First-principles data

[one-shot HSE06 on r2SCAN+rVV10 orbitals and geometries] a free-standing (101) film of 8 cation layers cut from polar orthorhombic (Pca21) Hf0.5Zr0.5O2, polar axis c, Hf and Zr in alternate planes, at +3% biaxial strain, with 1 × (OH⁻ added on the positive face and H⁺ added on the negative face) per 39 Å² cell (remark: not checked against measurements): energy of the equally strained parent crystal relative to the unstrained bulk monoclinic (P21/c) phase = 127.4 meV per cation
[r2SCAN on r2SCAN+rVV10 geometries] isolated slab with 8 metal-atom layers built from bulk ferroelectric Pca21 ZrO2 in the (011) orientation, polarization axis c, -3% applied biaxial strain, adsorbate-free, faces identified by their as-cleaved polarity (remark: not checked against measurements): energy of the equally strained parent crystal relative to the unstrained bulk monoclinic (P21/c) phase = 132.6 meV per cation
[one-shot HSE06 on r2SCAN+rVV10 orbitals and geometries] slab model of the tetragonal HfO2 (112) surface (P42/nmc, free-standing, 8 cation layers), clean surfaces, biaxial strain ε = -1.5%, indices of the 3.6 × 3.6 × 5.2 Å bulk cell (remark: not checked against measurements): energy of the equally strained parent crystal relative to the unstrained bulk monoclinic (P21/c) phase = 171.3 meV per cation